Simulation summary

Crystal & Space group & Theory & Resistivity rise at 300 K [% per K] & Resistivity at 77 K [μΩ cm] & Resistivity of 8nm wire along best of three axes at 300 K [μΩ cm] & Current weighted mean free path at 300 K [nm] & Drude lifetime at 300 K [fs] & Electronic thermal conductivity by Wiedemann Franz at 300 K [W/(m K)] \\
\hline
In₄Au₃La & No. 123 & r2SCAN meta-GGA & 0.34 & 4.8 & 29 & 7.1 & 7.7 & 34 \\
PtBaP & No. 198 & PBEsol+SOC & 0.37 & 25 & 220 & 3.8 & 13 & 4.6 \\
AlAuSr & No. 198 & PBEsol+SOC & 0.35 & 9.7 & 95 & 10 & 20 & 15 \\
tetragonal WSi₂ & No. 139 & PBEsol+SOC & 0.41 & 1.1 & 25 & 45 & 60 & 66 \\
PdAu2Zn2 & R-3m & r2SCAN meta-GGA & 0.34 & 2.0 & 19 & 15 & 11 & 81 \\
MoAs2 & C2/m & r2SCAN meta-GGA & 0.37 & 8.2 & 46 & 4.7 & 10 & 12 \\
Cd₃Y & No. 225 & r2SCAN meta-GGA & 0.34 & 3.1 & 27 & 11 & 12 & 50 \\
W₃Ti & No. 225 & r2SCAN meta-GGA & 0.38 & 0.97 & 16 & 9.4 & 12 & 97 \\
Sr2Ni3CuSi2 & P3m1 & r2SCAN meta-GGA & 0.37 & 1.5 & 13 & 12 & 17 & 68 \\
GaInMg₂Ba & No. 107 & r2SCAN meta-GGA & 0.35 & 3.4 & 27 & 10 & 13 & 40 \\
Sn₂Sr₂AsP & No. 99 & r2SCAN meta-GGA & 0.34 & 12 & 64 & 5.2 & 5.6 & 14 \\
Zr₅C₃As₂ & No. 166 & r2SCAN meta-GGA & 0.42 & 3.3 & 36 & 4.8 & 8.7 & 21 \\